Relaxed structures from a DFT study of the etch step (*GeH)(*Si)2Si(OH) + HF(g) → (*Si)2SiF(OH) + *GeH2 (HF breaking the Si-Ge dimer bond) on Si0.5Ge0.5(100), with OH on each dimer's Si and H on its Ge, on alternate sides of the row

They can include metastable forms and reference structures, such as a clean host or a free molecule. Learned potentials proposed many of the starting structures, and made any amorphous part.

A slab (FGe28H25O4Si28), relaxed in r2SCAN+rVV10 with the first 32 atoms held:
86
Lattice="11.0667 0 0 0 11.0667 0 0 0 25" pbc="T T F"
H 3.598 0.842 6.015
H 9.121 0.841 6.005
H 4.704 1.916 6.021
H 10.257 1.954 6.036
H 0.807 3.582 6.037
H 6.372 3.599 6.016
H 1.93 4.685 6.029
H 7.483 4.721 6.046
H 9.133 6.326 6.044
H 3.584 6.371 6
H 4.724 7.489 6.036
H 10.237 7.505 6.044
H 0.831 9.102 6.049
H 6.342 9.119 6.042
H 1.928 10.234 6.016
H 7.467 10.225 6.018
Ge 2.767 0 6.959
Ge 8.3 0 6.959
Si 0 2.767 6.959
Ge 5.533 2.767 6.959
Ge 2.767 5.533 6.959
Si 8.3 5.533 6.959
Si 0 8.3 6.959
Si 5.533 8.3 6.959
Si 1.383 1.383 8.343
Ge 6.917 1.383 8.343
Si 4.15 4.15 8.343
Ge 9.683 4.15 8.343
Si 1.383 6.917 8.343
Si 6.917 6.917 8.343
Ge 4.15 9.683 8.343
Ge 9.683 9.683 8.343
Si 2.721 2.809 9.674
Si 0.049 5.513 9.703
Ge 5.539 5.528 9.723
Ge 2.754 8.277 9.74
Si 8.258 8.303 9.686
Si 5.544 11.053 9.715
Ge 0.001 0.045 9.762
Ge 8.334 2.739 9.786
Ge 4.112 1.391 10.992
Ge 9.66 6.897 10.986
Si 1.364 4.127 11.135
Si 6.94 4.158 11.068
Si 1.397 9.699 11.059
Si 9.721 1.404 11.228
Ge 4.16 6.913 11.213
Ge 6.909 9.673 11.158
Ge 5.531 2.779 12.378
Si 8.293 5.533 12.371
Ge 11.053 8.316 12.362
Si 2.766 11.056 12.366
Ge 8.34 0.004 12.623
Si 0.033 2.772 12.59
Ge 2.724 5.488 12.61
Si 5.541 8.304 12.613
Si 1.454 1.297 13.837
Si 6.979 6.844 13.82
Si 4.097 9.76 13.819
Ge 6.836 1.437 13.935
Ge 9.647 4.241 13.892
Ge 1.28 6.968 13.926
Si 9.761 9.607 13.895
Ge 4.212 4.083 13.96
Si 0.521 10.55 15.033
Si 5.017 0.421 15.11
Si 6.04 5.103 15.12
Ge 8.774 7.792 15.102
Ge 2.291 8.85 15.091
Ge 3.277 2.161 15.151
Ge 7.761 3.338 15.162
Si 10.515 6.072 15.175
H 8.317 8.168 16.521
H 2.668 8.544 16.548
H 2.848 2.49 16.594
H 8.149 2.984 16.611
O 5.568 5.556 16.641
O 0.061 10.854 16.642
O 5.391 10.912 16.62
O 10.847 5.651 16.735
H 0.595 0.429 17.123
H 6.116 6.202 17.095
H 5.933 0.407 17.18
H 11.004 6.41 17.312
H 10.981 9.411 17.372
F 10.929 8.501 17.667

A slab (FGe28H25O4Si28), relaxed in r2SCAN+rVV10 with the first 32 atoms held:
86
Lattice="11.0667 0 0 0 11.0667 0 0 0 25" pbc="T T F"
H 3.598 0.842 6.015
H 9.121 0.841 6.005
H 4.704 1.916 6.021
H 10.257 1.954 6.036
H 0.807 3.582 6.037
H 6.372 3.599 6.016
H 1.93 4.685 6.029
H 7.483 4.721 6.046
H 9.133 6.326 6.044
H 3.584 6.371 6
H 4.724 7.489 6.036
H 10.237 7.505 6.044
H 0.831 9.102 6.049
H 6.342 9.119 6.042
H 1.928 10.234 6.016
H 7.467 10.225 6.018
Ge 2.767 0 6.959
Ge 8.3 0 6.959
Si 0 2.767 6.959
Ge 5.533 2.767 6.959
Ge 2.767 5.533 6.959
Si 8.3 5.533 6.959
Si 0 8.3 6.959
Si 5.533 8.3 6.959
Si 1.383 1.383 8.343
Ge 6.917 1.383 8.343
Si 4.15 4.15 8.343
Ge 9.683 4.15 8.343
Si 1.383 6.917 8.343
Si 6.917 6.917 8.343
Ge 4.15 9.683 8.343
Ge 9.683 9.683 8.343
Si 2.721 2.809 9.674
Si 0.049 5.513 9.703
Ge 5.54 5.528 9.723
Ge 2.754 8.277 9.74
Si 8.258 8.303 9.686
Si 5.544 11.052 9.715
Ge 0.001 0.045 9.762
Ge 8.334 2.739 9.786
Ge 4.112 1.391 10.991
Ge 9.66 6.897 10.986
Si 1.364 4.127 11.134
Si 6.941 4.158 11.069
Si 1.397 9.699 11.059
Si 9.721 1.403 11.228
Ge 4.161 6.912 11.213
Ge 6.909 9.673 11.159
Ge 5.532 2.779 12.378
Si 8.293 5.533 12.371
Ge 11.053 8.317 12.363
Si 2.766 11.056 12.365
Ge 8.339 0.004 12.624
Si 0.033 2.771 12.589
Ge 2.723 5.489 12.609
Si 5.542 8.303 12.613
Si 1.454 1.297 13.836
Si 6.979 6.842 13.822
Si 4.098 9.76 13.819
Ge 6.835 1.437 13.938
Ge 9.648 4.241 13.892
Ge 1.28 6.968 13.927
Si 9.76 9.607 13.896
Ge 4.211 4.083 13.958
Si 0.522 10.551 15.033
Si 5.013 0.422 15.112
Ge 3.275 2.162 15.148
Si 6.04 5.099 15.121
Ge 8.773 7.792 15.103
Ge 2.291 8.851 15.09
Ge 7.763 3.338 15.163
Si 10.515 6.072 15.177
H 8.318 8.168 16.522
H 2.67 8.546 16.546
H 2.846 2.491 16.592
H 8.151 2.983 16.611
O 5.567 5.549 16.643
O 0.068 10.856 16.643
O 5.374 10.917 16.626
O 10.845 5.653 16.737
H 0.61 0.426 17.122
H 6.145 6.153 17.118
H 5.875 0.432 17.204
H 11.004 6.412 17.314
H 10.988 9.411 17.373
F 10.935 8.501 17.665

A slab (FGe28H25O4Si28), relaxed in r2SCAN+rVV10 with the first 32 atoms held:
86
Lattice="11.0667 0 0 0 11.0667 0 0 0 25" pbc="T T F"
H 3.598 0.842 6.015
H 9.121 0.841 6.005
H 4.704 1.916 6.021
H 10.257 1.954 6.036
H 0.807 3.582 6.037
H 6.372 3.599 6.016
H 1.93 4.685 6.029
H 7.483 4.721 6.046
H 9.133 6.326 6.044
H 3.584 6.371 6
H 4.724 7.489 6.036
H 10.237 7.505 6.044
H 0.831 9.102 6.049
H 6.342 9.119 6.042
H 1.928 10.234 6.016
H 7.467 10.225 6.018
Ge 2.767 0 6.959
Ge 8.3 0 6.959
Si 0 2.767 6.959
Ge 5.533 2.767 6.959
Ge 2.767 5.533 6.959
Si 8.3 5.533 6.959
Si 0 8.3 6.959
Si 5.533 8.3 6.959
Si 1.383 1.383 8.343
Ge 6.917 1.383 8.343
Si 4.15 4.15 8.343
Ge 9.683 4.15 8.343
Si 1.383 6.917 8.343
Si 6.917 6.917 8.343
Ge 4.15 9.683 8.343
Ge 9.683 9.683 8.343
Si 2.724 2.806 9.673
Si 0.046 5.517 9.705
Ge 5.539 5.528 9.721
Ge 2.754 8.278 9.739
Si 8.258 8.305 9.688
Si 5.549 11.049 9.716
Ge 11.065 0.044 9.761
Ge 8.334 2.738 9.785
Ge 4.117 1.386 10.989
Ge 9.66 6.907 10.994
Si 1.362 4.125 11.127
Si 6.94 4.157 11.065
Si 1.393 9.697 11.057
Si 9.712 1.395 11.228
Ge 4.167 6.92 11.21
Ge 6.913 9.672 11.168
Ge 5.536 2.775 12.378
Si 8.281 5.541 12.367
Ge 11.045 8.334 12.379
Si 2.761 11.058 12.355
Si 0.031 2.76 12.573
Ge 2.729 5.492 12.588
Si 5.549 8.304 12.626
Ge 8.348 11.057 12.648
Si 1.439 1.282 13.819
Si 6.988 6.846 13.848
Si 4.084 9.759 13.817
Ge 4.222 4.104 13.938
Ge 9.636 4.227 13.858
Ge 1.288 6.966 13.909
Si 9.783 9.62 13.95
Ge 6.838 1.433 13.957
Si 4.948 0.475 15.074
Ge 3.23 2.213 15.108
Si 6.063 5.083 15.134
Si 10.532 6.032 15.141
Ge 8.802 7.779 15.125
Ge 2.278 8.848 15.094
Si 0.531 10.58 15.118
Ge 7.776 3.332 15.175
H 2.694 8.466 16.527
H 2.839 2.534 16.557
H 8.174 2.994 16.621
H 8.38 8.127 16.563
O 5.753 5.454 16.719
O 10.883 5.489 16.665
O 0.172 10.973 16.678
O 5.182 11.026 16.678
H 5.142 6.176 16.893
H 0.95 0.049 17.236
H 5.835 0.45 17.187
H 0.039 6.145 17.329
H 3.763 10.961 17.44
F 2.877 10.959 17.807

A slab (FGe28H25O4Si28), relaxed in r2SCAN+rVV10 with the first 32 atoms held:
86
Lattice="11.0667 0 0 0 11.0667 0 0 0 25" pbc="T T F"
H 3.598 0.842 6.015
H 9.121 0.841 6.005
H 4.704 1.916 6.021
H 10.257 1.954 6.036
H 0.807 3.582 6.037
H 6.372 3.599 6.016
H 1.93 4.685 6.029
H 7.483 4.721 6.046
H 9.133 6.326 6.044
H 3.584 6.371 6
H 4.724 7.489 6.036
H 10.237 7.505 6.044
H 0.831 9.102 6.049
H 6.342 9.119 6.042
H 1.928 10.234 6.016
H 7.467 10.225 6.018
Ge 2.767 0 6.959
Ge 8.3 0 6.959
Si 0 2.767 6.959
Ge 5.533 2.767 6.959
Ge 2.767 5.533 6.959
Si 8.3 5.533 6.959
Si 0 8.3 6.959
Si 5.533 8.3 6.959
Si 1.383 1.383 8.343
Ge 6.917 1.383 8.343
Si 4.15 4.15 8.343
Ge 9.683 4.15 8.343
Si 1.383 6.917 8.343
Si 6.917 6.917 8.343
Ge 4.15 9.683 8.343
Ge 9.683 9.683 8.343
Si 2.724 2.808 9.675
Si 0.047 5.517 9.703
Ge 5.536 5.53 9.718
Ge 2.755 8.276 9.743
Si 8.255 8.307 9.688
Si 5.546 11.052 9.715
Ge 0.003 0.039 9.76
Ge 8.336 2.735 9.787
Ge 4.114 1.386 10.991
Ge 9.664 6.908 10.989
Si 1.365 4.132 11.13
Si 6.932 4.156 11.056
Si 1.4 9.698 11.064
Si 9.72 1.389 11.225
Ge 4.168 6.916 11.217
Ge 6.904 9.674 11.167
Si 8.275 5.542 12.348
Ge 5.534 2.776 12.373
Ge 11.049 8.331 12.38
Si 2.767 11.058 12.368
Si 0.043 2.757 12.567
Ge 2.734 5.489 12.608
Si 5.537 8.309 12.634
Ge 8.343 11.057 12.637
Si 1.457 1.297 13.828
Ge 9.621 4.211 13.823
Si 6.985 6.842 13.832
Si 4.079 9.762 13.843
Ge 6.832 1.43 13.934
Ge 1.309 6.991 13.928
Si 9.78 9.622 13.934
Ge 4.215 4.076 13.954
Si 5.004 0.434 15.117
Ge 3.267 2.169 15.149
Si 6.04 5.095 15.114
Si 10.527 6.022 15.075
Ge 8.803 7.773 15.116
Ge 2.251 8.896 15.142
Si 0.496 10.63 15.116
Ge 7.76 3.335 15.151
H 2.862 2.508 16.59
H 8.175 3 16.595
O 10.886 5.389 16.61
O 5.566 5.545 16.639
H 8.39 8.095 16.564
H 2.66 8.528 16.578
O 5.381 10.928 16.628
O 0.127 0.014 16.658
F 0.05 2.866 16.662
H 11.041 3.824 16.71
H 0.083 0.965 16.824
H 6.106 6.206 17.081
H 5.825 0.469 17.225
H 0.361 5.93 17.193

A slab (FGe28H25O4Si28), relaxed in r2SCAN+rVV10 with the first 32 atoms held:
86
Lattice="11.0667 0 0 0 11.0667 0 0 0 25" pbc="T T F"
H 3.598 0.842 6.015
H 9.121 0.841 6.005
H 4.704 1.916 6.021
H 10.257 1.954 6.036
H 0.807 3.582 6.037
H 6.372 3.599 6.016
H 1.93 4.685 6.029
H 7.483 4.721 6.046
H 9.133 6.326 6.044
H 3.584 6.371 6
H 4.724 7.489 6.036
H 10.237 7.505 6.044
H 0.831 9.102 6.049
H 6.342 9.119 6.042
H 1.928 10.234 6.016
H 7.467 10.225 6.018
Ge 2.767 0 6.959
Ge 8.3 0 6.959
Si 0 2.767 6.959
Ge 5.533 2.767 6.959
Ge 2.767 5.533 6.959
Si 8.3 5.533 6.959
Si 0 8.3 6.959
Si 5.533 8.3 6.959
Si 1.383 1.383 8.343
Ge 6.917 1.383 8.343
Si 4.15 4.15 8.343
Ge 9.683 4.15 8.343
Si 1.383 6.917 8.343
Si 6.917 6.917 8.343
Ge 4.15 9.683 8.343
Ge 9.683 9.683 8.343
Si 2.73 2.787 9.677
Si 0.044 5.528 9.701
Ge 5.535 5.533 9.722
Ge 2.758 8.274 9.744
Si 8.279 8.295 9.687
Si 5.532 11.056 9.713
Ge 11.063 0.047 9.763
Ge 8.331 2.743 9.784
Ge 4.097 1.36 11.033
Ge 9.692 6.922 11.031
Si 1.362 4.125 11.092
Si 6.937 4.164 11.062
Si 1.399 9.701 11.056
Ge 6.909 9.671 11.116
Si 9.712 1.403 11.225
Ge 4.162 6.914 11.224
Ge 5.526 2.783 12.372
Si 8.285 5.547 12.368
Ge 0.028 8.364 12.432
Si 2.73 11.016 12.425
Si 0.035 2.794 12.549
Ge 2.707 5.463 12.578
Si 5.573 8.322 12.594
Ge 8.302 11.063 12.594
Si 1.435 1.343 13.82
Si 6.976 6.846 13.835
Si 4.135 9.741 13.845
Ge 6.82 1.437 13.93
Ge 4.213 4.096 13.947
Ge 9.637 4.235 13.861
Ge 1.307 6.938 13.942
Si 9.711 9.631 13.9
Si 11.031 0.064 15.13
Si 4.993 0.451 15.128
Ge 3.256 2.193 15.144
Ge 7.77 3.329 15.147
Si 6.067 5.075 15.122
Ge 8.783 7.783 15.116
Si 10.519 6.038 15.159
Ge 2.989 8.152 15.214
H 4.067 7.073 15.472
O 10.118 1.17 15.931
F 0.795 10.299 16.233
H 9.352 0.874 16.431
H 8.363 8.154 16.55
H 2.837 2.528 16.585
H 8.124 3.017 16.61
H 2.56 8.63 16.596
O 5.803 5.42 16.722
O 10.849 5.513 16.693
O 5.365 10.977 16.654
H 5.187 6.139 16.898
H 5.45 0.576 17.341
H 11.055 6.183 17.35

A slab (FGe28H25O4Si28), relaxed in r2SCAN+rVV10 with the first 32 atoms held:
86
Lattice="11.0667 0 0 0 11.0667 0 0 0 25" pbc="T T F"
H 3.598 0.842 6.015
H 9.121 0.841 6.005
H 4.704 1.916 6.021
H 10.257 1.954 6.036
H 0.807 3.582 6.037
H 6.372 3.599 6.016
H 1.93 4.685 6.029
H 7.483 4.721 6.046
H 9.133 6.326 6.044
H 3.584 6.371 6
H 4.724 7.489 6.036
H 10.237 7.505 6.044
H 0.831 9.102 6.049
H 6.342 9.119 6.042
H 1.928 10.234 6.016
H 7.467 10.225 6.018
Ge 2.767 0 6.959
Ge 8.3 0 6.959
Si 0 2.767 6.959
Ge 5.533 2.767 6.959
Ge 2.767 5.533 6.959
Si 8.3 5.533 6.959
Si 0 8.3 6.959
Si 5.533 8.3 6.959
Si 1.383 1.383 8.343
Ge 6.917 1.383 8.343
Si 4.15 4.15 8.343
Ge 9.683 4.15 8.343
Si 1.383 6.917 8.343
Si 6.917 6.917 8.343
Ge 4.15 9.683 8.343
Ge 9.683 9.683 8.343
Si 2.732 2.787 9.676
Si 0.043 5.53 9.701
Ge 5.534 5.531 9.721
Ge 2.757 8.274 9.744
Si 8.279 8.297 9.688
Si 5.533 11.056 9.713
Ge 11.062 0.046 9.762
Ge 8.33 2.742 9.784
Ge 4.1 1.361 11.033
Ge 9.693 6.926 11.032
Si 1.364 4.128 11.088
Si 6.933 4.161 11.063
Si 1.397 9.7 11.056
Ge 6.912 9.672 11.119
Si 9.708 1.399 11.225
Ge 4.164 6.915 11.223
Ge 5.531 2.775 12.381
Si 8.279 5.551 12.36
Ge 0.026 8.369 12.439
Si 2.729 11.018 12.419
Si 0.035 2.795 12.537
Ge 2.711 5.461 12.578
Si 5.573 8.323 12.593
Ge 8.304 11.06 12.605
Si 1.433 1.347 13.809
Ge 9.628 4.233 13.842
Si 6.979 6.848 13.835
Si 4.137 9.75 13.838
Ge 6.831 1.437 13.946
Ge 4.218 4.095 13.949
Ge 1.304 6.932 13.942
Si 9.714 9.631 13.918
Si 11.038 0.066 15.137
Si 5.005 0.459 15.133
Ge 3.254 2.19 15.137
Si 6.073 5.077 15.124
Si 10.513 6.026 15.149
Ge 8.784 7.779 15.127
Ge 7.773 3.328 15.157
Ge 2.996 8.148 15.199
H 4.078 7.072 15.45
O 9.99 1.017 15.966
F 0.874 10.343 16.216
H 10.306 1.828 16.377
H 2.821 2.524 16.577
H 8.153 3.033 16.613
H 8.363 8.138 16.561
H 2.588 8.616 16.597
O 5.477 0.035 16.663
O 5.807 5.43 16.721
O 10.842 5.453 16.67
H 5.152 6.115 16.893
H 4.793 10.774 17.252
H 11.006 6.103 17.358

A slab (FGe28H25O4Si28), relaxed in r2SCAN+rVV10 with the first 32 atoms held:
86
Lattice="11.0667 0 0 0 11.0667 0 0 0 25" pbc="T T F"
H 3.598 0.842 6.015
H 9.121 0.841 6.006
H 4.704 1.916 6.021
H 10.257 1.954 6.036
H 0.807 3.582 6.037
H 6.372 3.599 6.017
H 1.93 4.685 6.029
H 7.483 4.721 6.046
H 9.133 6.326 6.044
H 3.584 6.371 6
H 4.724 7.488 6.036
H 10.237 7.505 6.044
H 0.831 9.102 6.049
H 6.342 9.119 6.042
H 1.928 10.234 6.017
H 7.467 10.225 6.018
Ge 2.767 0 6.959
Ge 8.3 0 6.959
Si 0 2.767 6.959
Ge 5.533 2.767 6.959
Ge 2.767 5.533 6.959
Si 8.3 5.533 6.959
Si 0 8.3 6.959
Si 5.533 8.3 6.959
Si 1.383 1.383 8.343
Ge 6.917 1.383 8.343
Si 4.15 4.15 8.343
Ge 9.683 4.15 8.343
Si 1.383 6.917 8.343
Si 6.917 6.917 8.343
Ge 4.15 9.683 8.343
Ge 9.683 9.683 8.343
Si 2.731 2.787 9.676
Si 0.043 5.529 9.701
Ge 5.534 5.533 9.72
Ge 2.757 8.274 9.745
Si 8.278 8.296 9.688
Si 5.532 11.056 9.713
Ge 11.064 0.045 9.762
Ge 8.331 2.742 9.785
Ge 4.097 1.36 11.033
Ge 9.694 6.926 11.033
Si 1.364 4.127 11.089
Si 6.933 4.162 11.06
Si 1.397 9.7 11.059
Ge 6.909 9.672 11.118
Si 9.712 1.399 11.224
Ge 4.163 6.914 11.224
Ge 5.525 2.782 12.375
Si 8.279 5.551 12.359
Ge 0.026 8.368 12.44
Si 2.729 11.017 12.424
Si 0.039 2.792 12.54
Ge 2.709 5.461 12.579
Si 5.572 8.323 12.594
Ge 8.304 11.061 12.597
Si 1.435 1.345 13.818
Ge 9.63 4.234 13.84
Si 6.979 6.849 13.834
Si 4.13 9.74 13.844
Ge 6.823 1.435 13.928
Ge 1.308 6.935 13.944
Si 9.709 9.632 13.913
Ge 4.213 4.094 13.952
Si 11.031 0.062 15.137
Si 5.005 0.438 15.128
Ge 3.264 2.183 15.146
Ge 7.766 3.327 15.142
Si 6.07 5.079 15.12
Si 10.515 6.027 15.147
Ge 8.784 7.779 15.124
Ge 2.992 8.147 15.216
H 4.07 7.066 15.463
O 9.983 1.019 15.967
F 0.851 10.331 16.219
H 10.312 1.826 16.375
H 2.835 2.522 16.585
H 8.138 3.027 16.603
H 8.362 8.137 16.558
H 2.567 8.617 16.602
O 5.386 10.944 16.639
O 5.815 5.426 16.72
O 10.837 5.451 16.669
H 5.215 6.158 16.899
H 5.921 0.45 17.196
H 0.013 6.094 17.34
